DFT results

With PBE0-D3(BJ)//ωB97X-D3(BJ), we obtain for the gas-phase dissociative ionization e⁻ + IrMe(CO) → IrMe⁺ + CO + 2 e⁻ (remark: not checked against measurements; includes a large, rough spin-orbit shift) a thermodynamic energy threshold E$_{thr}$ at 0 K of 10.64 eV.

Calculations on the gas-phase dissociative ionization e⁻ + CFBrI → CFBr + I⁺ + 2 e⁻ with r2SCAN-D4//ωB97X-D3(BJ) (remark: not checked against measurements) yield a thermodynamic energy threshold E$_{thr}$ at 0 K of 11.93 eV.

Calculations on the electron-induced heterolytic cleavage GeCl$_3$Br → GeCl$_3$⁺ + Br⁻ in the gas phase with r2SCAN-D4//ωB97X-D3(BJ) (remark: not checked against measurements) yield a thermodynamic energy threshold E$_{thr}$ at 0 K of 8.39 eV.

Calculations on the gas-phase dissociative ionization e⁻ + NI2 → NI⁺ + I + 2 e⁻ with ωB97M-V//ωB97X-D3(BJ) (remark: not checked against measurements; spin-contaminated) yield a thermodynamic energy threshold E$_{thr}$ at 0 K of 11.00 eV.